r2SCAN run on Nb5SiB2 T2 phase, (114)-oriented surface finished: γ_surf = 2.83 J/m²
r2SCAN run on chalcopyrite AuInTe2, (101)-oriented surface finished: γ_surf = 0.20 J/m²
PBEsol run on Pd3AgBi (space group #11), (10-3)-oriented surface finished: γ_surf = 1.08 J/m²
r2SCAN run on Sc3SiN2 (space group #194), (10-11)-oriented surface finished: γ_surf = 1.63 J/m²
PBEsol run on LaMg2Bi2 (space group P-3m1), (10-11) surface finished: γ_surf = 0.39 J/m²
r2SCAN run on K6PbSe4 (space group #186), (11-20)-oriented surface finished: γ_surf = 0.25 J/m²
r2SCAN+rVV10 run on CsHg3Bi (space group #107), (213)-oriented surface finished: γ_surf = 0.38 J/m²
r2SCAN+rVV10 run on OsSbS (space group P21/c), (010) surface finished: γ_surf = 1.49 J/m²
r2SCAN run on SrLaMnSbO6 (space group Pc), (001) surface (remark: may be polar) finished: γ_surf = 1.26 J/m²
r2SCAN run on CaGa2S4 (space group P21/c), (102) surface (remark: perhaps lowered by a distortion) finished: γ_surf = 0.59 J/m²
r2SCAN+rVV10 run on NiIn4Sn4 (space group #65), (010)-oriented surface, no spin finished: γ_surf = 0.43 J/m²
r2SCAN run on ZnCr5Se8 (space group #216), (100)-oriented surface finished: γ_surf = 0.66 J/m²
r2SCAN run on LaY3Sc4O12 (space group #6), (121)-oriented surface finished: γ_surf = 1.37 J/m²
r2SCAN run on CuGa2AsSe2 (space group #119), (001)-oriented surface (remark: may be polar) finished: γ_surf = 1.14 J/m²
r2SCAN run on Cr3Si-type Nb3Sb, (111)-oriented surface finished: γ_surf = 2.16 J/m²
r2SCAN run on Fe5IrSi2 (space group #115), (112)-oriented surface finished: γ_surf = 2.10 J/m²
r2SCAN run on CuMgInTe3 (space group #20), (310)-oriented surface finished: γ_surf = 0.36 J/m²
r2SCAN run on KVTeO6 (space group #163), (0001)-oriented surface (remark: may be polar) finished: γ_surf = 0.79 J/m²
r2SCAN run on Sc3Cu (space group #62), (010)-oriented surface finished: γ_surf = 1.55 J/m²
r2SCAN run on GaGeO3 (space group #162), (11-23)-oriented surface finished: γ_surf = 1.15 J/m²
r2SCAN run on Hf7ZrO16 (space group #2), (11-3)-oriented surface finished: γ_surf = 1.24 J/m²
r2SCAN+rVV10 run on SnAs2S6 (space group #146), (11-20)-oriented surface finished: γ_surf = 0.31 J/m²
r2SCAN+rVV10 run on Co4Ni3 (space group R3), (3-1-21) surface finished: γ_surf = 2.60 J/m²
r2SCAN run on Ca3CrS5 (space group #193), (11-20)-oriented surface finished: γ_surf = 0.62 J/m²